DFT results

r2SCAN+D4 run on cubic Ag3SO4 (Fm-3m) finished: ΔH_f = -0.9 eV/atom
DFT (r2SCAN) run on SrCaHf2O6 (P21/m) finished: ΔH_f = -3.6 eV/atom
DFT (PBEsol) run on pyrochlore sodium antimonate finished: ΔH_f = -1.6 eV/atom
r2SCAN+rVV10 run on tetragonal Rb2In3 (I4/mmm) finished: ΔH_f = -0.3 eV/atom
hybrid DFT (HSE06) run on cubic LaPdBi (F-43m) finished: ΔH_f = -1.2 eV/atom
DFT (r2SCAN) run on CsCuSe (Cmcm) finished: ΔH_f = -0.8 eV/atom
DFT (r2SCAN) run on cubic RbCl3 (Pm-3n) finished: ΔH_f = -0.9 eV/atom
r2SCAN+U run on monoclinic Ba2CoTaO6 (C2/m) finished: ΔH_f = -2.8 eV/atom
DFT (PBE) run on La2Cu2I (R-3m) finished: ΔH_f = -0.6 eV/atom
DFT (PBE) run on monoclinic Sc4B5C11 (Pm) finished: ΔH_f = -0.4 eV/atom
DFT (r2SCAN) run on tetragonal Ti6InPb (P4/mmm) finished: ΔH_f = -0.2 eV/atom
DFT (r2SCAN) run on CsAuF4 (P4/mbm) finished: ΔH_f = -2.0 eV/atom
DFT (r2SCAN) run on CsGaHP3O10 (C2) finished: ΔH_f = -2.3 eV/atom
r2SCAN+rVV10 run on orthorhombic antimony (Imma) finished: ΔH_f = 0.0 eV/atom; vs measured: Sb (amorphous, IV, explosive): formation enthalpy 2.54 kcal/mol (298 K, relative to crystalline Sb III)
DFT (PBE) run on monoclinic TlBiP2S6 (P2_1) finished: ΔH_f = -0.4 eV/atom
hybrid DFT (HSE06) run on CuP2 (P21/c) finished: ΔH_f = -0.2 eV/atom; vs measured: formation enthalpy -29 kcal/mol, or -0.419 eV/atom (298 K)
r2SCAN+D4 run on orthorhombic Te2SO7 (Pmn2_1) finished: ΔH_f = -1.3 eV/atom
DFT (r2SCAN) run on PbSb2O6-type nickel antimonate finished: ΔH_f = -1.4 eV/atom
r2SCAN+U run on tetragonal Mg2CoF6 (P4_2/mnm) finished: ΔH_f = -3.4 eV/atom
DFT (r2SCAN) run on trigonal SrZnSbH (P3m1) finished: ΔH_f = -0.8 eV/atom
DFT (r2SCAN) run on orthorhombic SrPtZn2 (Cmcm) finished: ΔH_f = -0.6 eV/atom
r2SCAN+U run on tetragonal Sr2CuNiO4 (I4/mmm) finished: ΔH_f = -2.0 eV/atom
DFT (PBE) run on LiNbO3-type FeScO3 (R3c) finished: ΔH_f = -2.4 eV/atom
DFT (r2SCAN) run on rhombohedral SrCd(CO3)2 (R-3) finished: ΔH_f = -2.0 eV/atom